| compound | symmetry | case | theory | remark | result |
|---|---|---|---|---|---|
| beta-Si3N4 | P63/m, #176 | silicon–nitrogen divacancy (VSi–VN), on the N site with 3 Si neighbours at a mean 1.74 Å, net spin 1 μB at charge 0 and 0 μB at charge -1, in a metastable form at charge 0 | HSE06 hybrid DFT | - | charge-state transition level (0/-1) referenced to the VBM 1.20 eV; charge-state transition level (0/-1) under the CBM 4.57 eV |
| Si27C18O45H54 supercell representing low-k OSG (SiCOH) with 2 terminal methyls per 3 Si | - | one CO molecule, at one cell's bottleneck, centred 1.91 Å from the nearest atom of the undisturbed glass, closest contact C to H 2.48 Å, at the transition state | r²SCAN+rVV10 | the glass is a bond-switching model; the top is approximate, as no saddle converged | highest harmonic eigenfrequency of the guest with the glass immobilised 2170 cm^-1; 2nd highest guest harmonic frequency in the frozen-host approximation 140 cm^-1; 3rd highest harmonic frequency of the guest (host atoms fixed) 80 cm^-1; harmonic vibrational frequency of the guest's 4th highest mode with the glass atoms frozen 80 cm^-1; harmonic vibrational frequency of the guest's 5th highest mode with the glass atoms frozen 60 cm^-1 |
| gas-phase reaction BCpCl2 → BCpCl + Cl | - | - | a collision-limit estimate on ωB97M-V//PBE0-D3(BJ) | not checked against measurements | upper-bound log10 k(p→∞) at 200 °C, with k in s⁻¹ -37.2; upper-bound log10 k(p→∞) at 300 °C, with k in s⁻¹ -27.8; upper-bound log10 k(p→∞) at 400 °C, with k in s⁻¹ -21.1 |
| OH-terminated β-Ga2O3(010) with 5.8 terminal and 5.8 bridging hydroxyls per nm² | - | O atom (in ClMoO2; bonded to Mo) of the adsorbed product of the step O-H* + MoO2Cl2 → O-MoO2Cl* + HCl, coverage 0.73 per nm² | HSE06 ΔSCF on r²SCAN+rVV10 geometries | not checked against measurements; the product may have lower forms | O 1s binding energy shift relative to O bonded to Mo in gas-phase MoO2Cl2 -2.14 eV |
| sinoite (Si2N2O) | - | P on the Si site (PSi), charge 0, spin 1/2, about C1 symmetry, nucleus: Si with 1 O at 1.65 Å and 3 N at 1.72 to 1.73 Å, 3.02 Å from the atom with the most spin | r²SCAN on HSE06 geometries | this charge is never the stable one | Voronoi atomic spin population ρ 0.004 electrons |
| Rh | Fm-3m | free-standing 0.43 nm diameter [100] nanowire, 4 atoms per repeat | PBEsol on rescaled r²SCAN geometries | this method missed its lab check on elements' work functions | work function 4.16 eV |
| first transition state in the aqueous cleavage of the Si-H bond of Si(GeH3)F2-H (a cluster model of SiGe) by HF | - | 3 further explicit waters, etchant at 1 mol/L, associative path; at this point: Si-F forms and H transfer | ωB97M-V/SMD//B3LYP-D4 | - | Si-H Wiberg bond order (bond to the leaving group) 0.89; net atomic charge of the silicon centre from intrinsic atomic orbitals 1.35 e; leaving-hydrogen IAO charge -0.18 e; Wiberg bond order (WBO) of the forming silicon–fluorine bond 0.13 |
| antipolar orthorhombic Pbca Hf0.5Zr0.5O2 with a gallium cation fraction of 6.25% and a compensating oxygen-vacancy concentration of 1.56% of O sites | - | clamped to the polar phase's (111) plane at -1% biaxial strain, in its own lowest orientation, one quasi-random Hf15Zr15Ga2O63 cell | DFT-LDA | not checked against measurements | ΔE relative to the polar Pca2_1 film -6.0 meV per formula unit |
| clean (100) surface of TiN | - | reaction Mo(PhEt)2 → Mo(PhEt)* + PhEt* (Mo(PhEt)2 = bis(ethylbenzene)molybdenum) at a full inhibitor layer of trimethoxy(propyl)silane (bound by Si(nPr)(OMe)3 → SiC5H13O2* + CH3O*; 1.7 per nm²), less one molecule per cell,, 1.78 nm² cell | r²SCAN+rVV10 | a spectator ligand has slipped on or left its metal; an unconfirmed saddle; its electronic state is in doubt | QTAIM charge of the reacting Ti atom at the transition state 1.81 e; QTAIM charge of the reacting N atom at the transition state -1.80 e; QTAIM charge of the reacting Mo atom at the transition state 1.13 e |
| the reaction BHOC(CF3)(CHC(CF3)(O))* → BOC(CF3)(CHC(CF3)(O))* + H* on Ir(211) | - | - | optB88-vdW//rev-vdW-DF2 | not checked against measurements | ΔE_rxn (species adsorbed separately) -1.00 eV |
| O-covered Mo(110) (0.50 ML, threefold sites, 2×1) | - | O atom (bonded to C and Al, and to 2 Mo of the surface) of intact adsorbed AlMe2(OiPr), coverage 0.89 per nm² | PBEsol ΔSCF on r²SCAN+rVV10 geometries | its lab check passed, but had no case like this; at best metastable, as a reacted form is lower | O 1s BE (vs. E_F, one-point calibration to experiment) 531.84 eV |
| a-InGaZnO (In:Ga:Zn = 1:3:2) | - | 17 non-hydroxyl O atoms (those within 4 Å of the defect) at an O vacancy holding two H (charge +2; as one H on metal and a hydroxyl; the missing O was bonded to 2 Ga and 1 Zn; nearest metals Ga at 1.9 Å, Ga at 2.0 Å, Zn at 2.9 Å, Ga at 3.3 Å and Ga at 3.3 Å) | r2SCAN meta-GGA | not checked against measurements; a learned potential made the glass; without the cell's charged background, about 0.2 eV higher per unit of positive charge | initial-state ⟨E_B(defect) − E_B(no defect)⟩ for the O 1s level of the same atoms 0.34 eV |